{"compound": "ZnHgGe2P2As2", "space_group": "P1", "method": "LC-ωPBE", "remark": "doubtful: it includes the strain energy of another functional's geometry", "energy of mixing from ZnGePAs and HgGePAs in the Cc structure [meV/atom]": 4.111}